DFT results

amorphous ZnSnO3, reaction Zn-O + H2O → Zn-OH + H-O of one molecule with one Zn-O bond, at one 2.06 Å bond picked as typical, with the attacked Zn bonded to 4 O, and the leaving O to 3 Zn and 1 Sn at angles of 86°, 109° and 118° to the bond | rev-vdW-DF2 on r2SCAN+rVV10 geometries (remark: the same calculation in r2SCAN+rVV10 missed its lab check on reaction energies; a learned potential made the glass; other bonds change too; the search is unsure in glasses with a metal) | reaction energy (from the free gas and the empty glass, negative if favourable) 0.86 eV
a-TeO2, reaction Te-O + HF → Te-F + H-O of one molecule with one Te-O bond, at one 1.99 Å bond picked as typical, with the attacked Te bonded to 4 O, and the leaving O to 2 Te at an angle of 126° to the bond | r2SCAN+rVV10 (remark: this method missed its lab check on reaction energies; a learned potential made the glass; other bonds change too; the molecule splits at another bond first; the attacked bond doesn't fully break) | reaction energy (from the free gas and the empty glass, negative if favourable) 0.46 eV
dissociation of adsorbed CH3OH into adsorbed CH2OH and H on CO-precovered Ir(111) (3.9 CO per nm²), 1.03 nm² cell | RPBE//rev-vdW-DF2 (remark: not checked against measurements) | reaction energy (each species adsorbed separately) 0.19 eV
bare Rh(111), reaction Me* → CH2* + H* (ligand's decomposition on a metal; following CH4 → Me* + H), 0.99 nm² cell | r2SCAN+rVV10 (remark: not checked against measurements; r2SCAN+rVV10's magnetism here may be an artefact; the initial surface has a lower form) | reaction energy -0.28 eV
a-SiO2 with a low mass density, reaction Si-O + NH3 → Si-NH2 + H-O of one molecule with one Si-O bond, at one 1.63 Å bond picked as typical, with the attacked Si bonded to 4 O, and the leaving O to 2 Si at an angle of 127° to the bond | r2SCAN on r2SCAN+rVV10 geometries (remark: the same calculation in r2SCAN+rVV10 missed its lab check on reaction energies; the glass is a bond-switching model) | reaction energy (from the free gas and the empty glass, negative if favourable) 0.99 eV
hydroxylated β-Ga2O3(010), with 5.8 terminal OH and 5.8 bridging OH per nm², reaction O-H* + In(NMe2)3 → O-In(NMe2)2* + HNMe2 (first ligand exchange), 1.37 nm² cell | r2SCAN+rVV10 (remark: not checked against measurements) | reaction energy (from the separated reactants to the separated products) -1.75 eV | reaction energy (from the separated reactants to the separated products, at the best site found) -2.84 eV | reaction energy (from the separated reactants to the adsorbed products, before desorption) -1.86 eV | desorption energy of the gaseous product 0.11 eV
a-Si2N2O with coverages of 1.7 nm⁻² for NH2, 3.4 nm⁻² for OH and 3.4 nm⁻² for NH, etch step (*O)2Si(OH)2 + H2O(g) → (*O)Si(OH)3 + *OH (H2O breaking the Si-O back bond, with a neighbouring group of the surface as the proton's relay; once the site has reacted with 1 H2O), at the Si that starts bonded to O at 1.60, O at 1.63, O at 1.63 and O at 1.63 Å, whose 1.63 Å bond breaks, 1.18 nm² cell | r2SCAN+rVV10 (remark: not checked against measurements; its edge-sharing tetrahedra may be unusually reactive; one patch of a glass that a learned potential made; one site of one small amorphous model; the surface is metastable, as it has a lower form) | reaction energy (from the separated reactants to the product) -0.49 eV
the reaction Mo(NH)Br4* → Mo(HBr)NBr3* on Mo/N-terminated β-Mo2N(001) | RPBE//rev-vdW-DF2 (remark: this method puts whole depositions too far uphill) | reaction energy (each species adsorbed separately) 1.24 eV
the reaction Al(CH2CHCH2)I2* → AlI2* + CH2CHCH2* on Al-terminated NiAl(100) | rev-vdW-DF2 (remark: this method puts whole depositions too far uphill; an adsorbate has partly split) | reaction energy (each species adsorbed separately) -0.32 eV
Ge(111) with a full layer of F, one on each top Ge atom, etch step (*Ge)3GeF + Cl2(g) → (*Ge)2GeClF + *GeCl (Cl2 breaking the Ge-Ge back bond), 1.25 nm² cell | r2SCAN+rVV10 (remark: not checked against measurements; a ligand bridges two atoms, which the equation doesn't show; other bonds change too) | reaction energy (from the separated reactants to the product) -1.15 eV
HCN_ads → CN_ads + H_ads on aluminum-terminated Ni2Al3(10-11) | r2SCAN+rVV10//rev-vdW-DF2 (remark: not checked against measurements) | reaction energy (each species adsorbed separately) 0.53 eV
the reaction CH2* → CH* + H* on Si-terminated HfSi(210) (axes b < c < a) | r2SCAN+rVV10//rev-vdW-DF2 (remark: not checked against measurements) | reaction energy (each species adsorbed separately) 0.28 eV